Within r2SCAN+rVV10, a missing W atom near the interface between an amorphous Al₂O₃ overlayer and monolayer WSe₂ (distance 3.2 Å from interface 2 into the WSe₂ monolayer, site bonded to 6 Se atoms) (remark: one site in one model; shallow levels aren't counted; includes a wider rearrangement of the stack; the carrier is trapped on other atoms nearby; a broken-symmetry spin state) is found to have a stable defect charge at E_F = E_V of 1L-WSe₂ of 0.00 e and a q_stable (E_F = E_CBM of monolayer WSe₂) of -3 e.